- LiLaPd6B(100) surface [P4/nmm, no. 129]: DFT-r2SCAN surface energy γ 1.45 J/m²
- InSbO2F4 [P2_1/c, no. 14]: r2SCAN+rVV10 ΔH_f -2.28 eV/atom
- Zn2Sn3Ta2O13 [P-1, no. 2]: DFT-r2SCAN rigidity modulus 65 GPa, Young's modulus 171 GPa
- La2Th2CN3 [R-3m, no. 166]: DFT-r2SCAN rigidity modulus 78 GPa, Young's modulus 198 GPa
- CsMg6Ti11Cd3ZnB30 [P31m, no. 157]: PBEsol, for its lowest face surface formation energy per unit area 0.23 J/m², workfunction ϕ 1.34 eV
- CdSiP2 [Pna21], (210) surface: r2SCAN+rVV10 (remark: may be polar) surface energy γ 0.90 J/m²
- La2O2(SeO4) [C2/c, no. 15]: DFT-HSE06 energy above the lowest-energy combination of other phases -84 meV per atom
- PdS2 [C2/c], (011) surface: r2SCAN+rVV10 (remark: may be polar) surface energy γ 1.03 J/m²